Task: estimate the CCSD(T)//PBE0-D3(BJ) result for the gas-phase reaction Se(CF3)Cl → SeCl + CF3.
Answer: bond dissociation enthalpy at 298 K 246.6 kJ/mol

Task: estimate the ωB97M(2)//PBE0-D3(BJ) result for the gas-phase reaction TiCl → Ti + Cl (remark: a ground state's spin is unsure).
Answer: bond dissociation enthalpy at 298 K 416.5 kJ/mol

Q: What does ωB97M-V//PBE0-D3(BJ) give for the gas-phase reaction InMe2(OiPr) → InMe(OiPr) + Me (remark: not checked against measurements)?
A: The bond dissociation enthalpy at 298 K is 263.9 kJ/mol, the Gibbs energy of reaction at 298 K and 1 bar is 221 kJ/mol, the Gibbs energy of reaction at 500 K and 1 bar is 190 kJ/mol and the Gibbs energy of reaction at 700 K and 1 bar is 159 kJ/mol.

Q: What does PBE0-D3(BJ) give for the gas-phase reaction Ge(NMe2)(OH)3 → Ge(NMe2)(OH)2 + OH (remark: not checked against measurements)?
A: The bond dissociation enthalpy at 298 K is 411.3 kJ/mol and the reaction entropy at 298 K and 1 bar is 158 J/(mol K).

Task: estimate the CCSD(T)//PBE0-D3(BJ) result for the gas-phase reaction Al(NH2)2(NMe2) → Al(NH2)(NMe2) + NH2 (remark: not checked against measurements).
Answer: bond dissociation enthalpy at 298 K 444.9 kJ/mol

Q: What does r2SCAN-D4//PBE0-D3(BJ) give for the gas-phase reaction HfF3(OH) → HfF3 + OH (remark: not checked against measurements)?
A: The bond dissociation enthalpy at 298 K is 541.6 kJ/mol.

Q: What does ωB97M-V//PBE0-D3(BJ) give for the gas-phase reaction LaCl2(NMe2) → LaCl2 + NMe2 (remark: not checked against measurements)?
A: The bond dissociation enthalpy at 298 K is 372.8 kJ/mol, the Gibbs energy of reaction at 298 K and 1 bar is 322 kJ/mol, the Gibbs energy of reaction at 500 K and 1 bar is 285 kJ/mol and the Gibbs energy of reaction at 700 K and 1 bar is 249 kJ/mol.

Task: estimate the PBE0-D3(BJ) result for the gas-phase reaction Ti(NEt2)(OMe)3 → Ti(NEt2)(OMe)2 + OMe (remark: not checked against measurements).
Answer: bond dissociation enthalpy at 298 K 380.7 kJ/mol and reaction entropy at 298 K and 1 bar 171 J/(mol K)

Task: estimate the ωB97M-V//PBE0-D3(BJ) result for the gas-phase reaction SiMe3(dmae) → SiMe3 + dmae (dmae: 2-dimethylaminoethoxo) (remark: not checked against measurements).
Answer: bond dissociation enthalpy at 298 K 494.6 kJ/mol, Gibbs energy of reaction at 298 K and 1 bar 436 kJ/mol, Gibbs energy of reaction at 500 K and 1 bar 395 kJ/mol and Gibbs energy of reaction at 700 K and 1 bar 353 kJ/mol

Q: What does ωB97M(2)//PBE0-D3(BJ) give for the gas-phase reaction Si(tBu)(OMe)3 → Si(OMe)3 + tBu?
A: The bond dissociation enthalpy at 298 K is 371.0 kJ/mol.

Q: What does PBE0-D3(BJ) give for the gas-phase reaction HfBr2 → HfBr + Br (remark: not checked against measurements; spin-orbit coupling is treated only roughly)?
A: The bond dissociation enthalpy at 298 K is 454.3 kJ/mol and the reaction entropy at 298 K and 1 bar is 121 J/(mol K).

Q: What does ωB97M-V//PBE0-D3(BJ) in PySCF give for the gas-phase reaction P(vinyl)Cl2 → PCl2 + vinyl (remark: not checked against measurements)?
A: The bond dissociation enthalpy at 298 K is 332.4 kJ/mol.

Q: What does ωB97M-V//PBE0-D3(BJ) give for the gas-phase reaction As(SiH3)Cl2 → AsCl2 + SiH3?
A: The bond dissociation enthalpy at 298 K is 237.0 kJ/mol, the Gibbs energy of reaction at 298 K and 1 bar is 190 kJ/mol, the Gibbs energy of reaction at 500 K and 1 bar is 158 kJ/mol and the Gibbs energy of reaction at 700 K and 1 bar is 127 kJ/mol.

Task: estimate the ωB97M(2)//PBE0-D3(BJ) result for the gas-phase reaction AlMe2Et → AlMe2 + Et (remark: not checked against measurements).
Answer: bond dissociation enthalpy at 298 K 327.4 kJ/mol

Task: estimate the PBE0-D3(BJ) result for the gas-phase reaction Ir(hfac)(CO)2 → Ir(CO)2 + hfac (hfac: hexafluoroacetylacetonato) (remark: not checked against measurements; spin-orbit coupling is treated only roughly).
Answer: bond dissociation enthalpy at 298 K 449.9 kJ/mol and reaction entropy at 298 K and 1 bar 215 J/(mol K)

Task: estimate the PBE0-D3(BJ) result for the gas-phase reaction PtCl2(PMe3)2 → PtCl(PMe3)2 + Cl (remark: not checked against measurements).
Answer: bond dissociation enthalpy at 298 K 386.1 kJ/mol and reaction entropy at 298 K and 1 bar 153 J/(mol K)

Task: estimate the PBE0-D3(BJ) result for the gas-phase reaction Pt(CO)3(PH3) → Pt(CO)3 + PH3 (remark: not checked against measurements).
Answer: bond dissociation enthalpy at 298 K 68.4 kJ/mol and reaction entropy at 298 K and 1 bar 146 J/(mol K)

Task: estimate the ωB97M-V//PBE0-D3(BJ) result for the gas-phase reaction Hf(NiPr2)(OMe)3 → Hf(OMe)3 + NiPr2 (remark: not checked against measurements).
Answer: bond dissociation enthalpy at 298 K 378.1 kJ/mol, Gibbs energy of reaction at 298 K and 1 bar 310 kJ/mol, Gibbs energy of reaction at 500 K and 1 bar 261 kJ/mol and Gibbs energy of reaction at 700 K and 1 bar 213 kJ/mol

Q: What does PBE0-D3(BJ) give for the gas-phase reaction GaMe2(vinyl) → GaMe2 + vinyl (remark: not checked against measurements)?
A: The bond dissociation enthalpy at 298 K is 341.9 kJ/mol and the reaction entropy at 298 K and 1 bar is 167 J/(mol K).

Task: estimate the ωB97M-V//PBE0-D3(BJ) result for the gas-phase reaction Ru(CO)4(NH3) → Ru(CO)3(NH3) + CO (remark: this method missed its lab check).
Answer: bond dissociation enthalpy at 298 K 108.3 kJ/mol, Gibbs energy of reaction at 298 K and 1 bar 60 kJ/mol, Gibbs energy of reaction at 500 K and 1 bar 27 kJ/mol and Gibbs energy of reaction at 700 K and 1 bar -6 kJ/mol

Q: What does r2SCAN-D4//PBE0-D3(BJ) give for the gas-phase reaction SiCl(NH2)3 → Si(NH2)3 + Cl?
A: The bond dissociation enthalpy at 298 K is 486.0 kJ/mol.

Q: What does PBE0-D3(BJ) give for the gas-phase reaction Ti(OH)(OMe)3 → Ti(OMe)3 + OH (remark: not checked against measurements)?
A: The bond dissociation enthalpy at 298 K is 424.8 kJ/mol and the reaction entropy at 298 K and 1 bar is 175 J/(mol K).

Q: What does ωB97M(2)//PBE0-D3(BJ) give for the gas-phase reaction MoBr5 → MoBr4 + Br?
A: The bond dissociation enthalpy at 298 K is 132.4 kJ/mol.

Task: estimate the r2SCAN-D4//PBE0-D3(BJ) result for the gas-phase reaction BH2Et → BHEt + H (remark: not checked against measurements).
Answer: bond dissociation enthalpy at 298 K 414.6 kJ/mol